We ran DFT-HSE06 on W-site Pb in 2H-tungsten disulfide and found that its d<sub>min</sub>(Pb–S), q = 0 is 2.56 Å, its distance of the Pb atom from the lattice site, charge 0 is 0.08 Å, its d<sub>min</sub>(Pb–S), q = -1 is 2.55 Å, its distance of the Pb atom from the lattice site, charge -1 is 0.08 Å, its d<sub>min</sub>(Pb–S), q = -2 is 2.56 Å and its distance of the Pb atom from the lattice site, charge -2 is 0.12 Å.